DFT results

the gas-phase dissociation SeCl(NEtMe)⁺ → SeCl⁺ + NEtMe was studied in ωB97M-V//ωB97X-D3(BJ) (remark: not checked against measurements; the ion is at best metastable), where its fragmentation energy at 0 K equals 3.56 eV.
wurtzite AlN with B on 8.33% of the cation sites ((0001) film at +1% biaxial strain, one quasi-random Al44B4N48 cell, uniform polarization reversal through the layered hexagonal structure) was studied in LDA (remark: not checked against measurements), where its polarisation switching barrier equals 324.6 meV per formula unit and its energy offset of the reversed-polarization state from the starting state, without dopant migration equals 0.0 meV per formula unit.
Within a collision-limit estimate on CCSD(T)//PBE0-D3(BJ), the gas-phase reaction Ti(CH2SiMe3)(NMe2)3 → Ti(NMe2)3 + CH2SiMe3 (remark: not checked against measurements) is found to have an upper-limit estimate of log10(k_∞ / s⁻¹) at T = 200 °C of -12.2, an upper-limit estimate of log10(k_∞ / s⁻¹) at T = 300 °C of -6.4 and an upper-limit estimate of log10(k_∞ / s⁻¹) at T = 400 °C of -2.4.
The As vacancy in zincblende aluminum arsenide (defect charge +3, concentration 1e20 cm⁻³, carrier-phonon scattering not included) was studied in HSE06 (partly with r2SCAN force constants) + T-matrix and Boltzmann transport (remark: the same calculation in r2SCAN missed its lab check on dopants that give free carriers; the defect's scattering is probably a little low; a lower structure may have been missed; this charge state may not be the stable one), where its phonon thermal conductivity at 300 K with mean free paths limited to 20 nm by boundary scattering equals 5.21 W/m-K, its phonon thermal conductivity at 300 K with mean free paths limited to 100 nm by boundary scattering equals 8.87 W/m-K and its phonon thermal conductivity at 300 K with mean free paths limited to 1000 nm by boundary scattering equals 13.9 W/m-K.
Within RPBE//r2SCAN+rVV10, the reaction Si-H* + SiH(NMe2)3 → Si-SiH(NMe2)2* + HNMe2 (ligand exchange on a hydrogen-ended surface) on dimerized Si(100)-(2×1), θ(H) = 1 ML, one H on every dimer atom (surface supercell of 1.18 nm²) (remark: not checked against measurements) is found to have an adsorption energy prior to reaction, negative for binding of 0.39 eV, an E_rxn (separated products vs. separated reactants) of 0.70 eV, an energy of the adsorbed products relative to the separated reactants, before desorption of 0.88 eV and an E_des of the gaseous product of -0.18 eV.
An O atom (neighbours Ga at 1.83 Å (which has 4 O), Zn at 1.83 Å (3 O), Zn at 1.94 Å (4 O); 2.72 Å from the defect) at an O vacancy holding one H (charge -1; as H on metal; the missing O was bonded to 1 In, 1 Ga and 2 Zn; nearest metals Ga at 1.9 Å, Zn at 2.4 Å, Zn at 2.5 Å, In at 2.9 Å and Ga at 3.4 Å) in amorphous InGaZnO4 (cooled at 270 K/ps) was studied in HSE06 ΔSCF on r2SCAN geometries (remark: not checked against measurements; a learned potential made the glass; it may ionize in a larger cell; metals trap two of the electrons, and in HSE06 such forms are almost never as stable as charge +1; without the cell's charged background, about 0.2 eV higher per unit of positive charge), where its O 1s core-level binding energy shift relative to the O average in the defect-free film equals 0.44 eV.
Within scalar-relativistic LDA, a neutral P atom interacting with a neutral Br atom in vacuum (lowest state found, E(AB) − E(A) − E(B)) (remark: not checked against measurements) is found to have an interaction energy ΔE_int at 1.1 Å of 63.89 eV, an interaction energy ΔE_int at 1.2 Å of 40.74 eV, an interaction energy ΔE_int at 1.3 Å of 24.88 eV, an interaction energy ΔE_int at 1.4 Å of 14.23 eV, an interaction energy ΔE_int at 1.5 Å of 7.206 eV and an interaction energy ΔE_int at 1.6 Å of 2.655 eV.
the reaction Al(CH3CH(CH2)CH3)F* → Al(CH3CH(CH2)CH3)* + F* on Al/Ni-terminated NiAl(110) was studied in optB88-vdW//rev-vdW-DF2 (remark: this method puts whole depositions too far uphill), where its Δ_rE for separately adsorbed species equals 0.78 eV.